Calculated properties

Task: estimate the optB86b-vdW result for PbSn2Se2Te in P3m1 (remark: doubtful: it includes the strain energy of another functional's geometry).
Answer: formation energy from the elements -0.5 eV per atom

Task: estimate the r2SCAN result for Cs$_{2}$Mg$_{2}$SbBi in P4mm, no. 99.
Answer: formation energy from the elements -0.7 eV per atom

Task: estimate the LDA result for PbHgTeSe in Cm (remark: doubtful: it relaxed to a cell whose proportions differ from the given one's by over 8%).
Answer: formation energy from the elements -0.2 eV per atom

Q: What does HSE06 give for Cd$_{2}$InBiO$_{6}$ in R3, no. 146?
A: The formation energy from the elements is -1.1 eV per atom.

Q: What does r2SCAN+rVV10 give for Zr$_{2}$TiS$_{6}$ in C2/m, no. 12?
A: The formation energy from the elements is -1.8 eV per atom.

Task: estimate the r2SCAN result for Sc$_{3}$InAlN$_{5}$ in I4mm, no. 107.
Answer: formation energy from the elements -1.5 eV per atom

Task: estimate the r2SCAN result for WSiC2 in R3m.
Answer: formation energy from the elements 0.2 eV per atom

Task: estimate the PET-OMAD-S (machine-learned potential) result for In$_{3}$AlN$_{2}$P$_{2}$ in Amm2, no. 38.
Answer: formation energy from the elements -0.1 eV per atom